A (0001) film of Mn3Ir (about 8 Å thick) was studied in PW91, where its near-Fermi-level density of states (DOS, window half-width ≈ 0.2 eV) equals 1.125 states/eV per atom.
Within DFT-HSE06, Ga<sub>3</sub>AsSb<sub>2</sub>(100) (I-4m2, #119) (4.2 Å film) is found to have a valence band maximum below the vacuum level of 5.21 eV.
MgLiSn(110) (F-43m, #216) (6.7 Å film) was studied in DFT-PBEsol, where its specific surface energy equals 0.61 J/m^2.
Within DFT-PBEsol, ScInGaAlN<sub>4</sub> (Pm, #6) is found to have a volume per atom of 12.8 Å^3/atom.